PBEsol + SOC predicts that ScAu3 [Pmmn] has a highest phonon energy of 28 meV.
r²SCAN predicts that Ag2CdMg [Fm-3m] has a highest phonon energy of 27 meV.
PBEsol + SOC predicts that NiP2W [P6_3/mmc] has a highest phonon energy of 54 meV.
r²SCAN predicts that Ta2Ge [I4/mcm] has a highest phonon energy of 37 meV.
r²SCAN gives scandium monogermanide [Cmcm] a highest phonon energy of 34 meV.
r²SCAN predicts that AgLaPd [Pnma] has a highest phonon energy of 18 meV.
r²SCAN predicts that Nb3Te2 [I4/mmm] has a highest phonon energy of 33 meV.
r²SCAN gives Sc8N5 [R-3m] a highest phonon energy of 73 meV.
r²SCAN predicts that CaCu2Ge2 [I4/mmm] has a highest phonon energy of 30 meV.
r²SCAN gives AuNi2Sn4 [R-3m] a highest phonon energy of 26 meV.
PBEsol on HSE06 bands + SOC predicts that holes in ZrO2 [Pca21] has a highest phonon energy of 99 meV.
r²SCAN gives Sc4As3Se [Cmmm] a highest phonon energy of 34 meV.
PBEsol + SOC predicts that HfSb [P2_13] has a highest phonon energy of 24 meV.
r²SCAN predicts that strontium digermanide [P-3m1] has a highest phonon energy of 28 meV.
r²SCAN gives AuCuNiZn [Pmmm] a highest phonon energy of 30 meV.
r²SCAN predicts that ζ-Fe2N-type divanadium carbide has a highest phonon energy of 92 meV.
r²SCAN predicts that GaN3Ti4 [P6_3/mmc] has a highest phonon energy of 77 meV.
r²SCAN gives Cu4Sc3Si4 [Immm] a highest phonon energy of 52 meV.
r²SCAN gives LaPdTl [P-62m] a highest phonon energy of 18 meV.
r²SCAN gives Cu4KSe3 [P4/mmm] a highest phonon energy of 26 meV.
r²SCAN predicts that InRhRuSc [Pmmm] has a highest phonon energy of 37 meV.
r²SCAN gives gamma-Nb4N3 [I4/mmm] a highest phonon energy of 75 meV.
r²SCAN predicts that C15 HfMo2 has a highest phonon energy of 41 meV.
r²SCAN predicts that SrIn2 [P63/mmc] has a highest phonon energy of 20 meV.